First-principles data

* NiWB (space group Cmcm): r2SCAN phonon-limited resistivity at 300 K 15.6 μΩ cm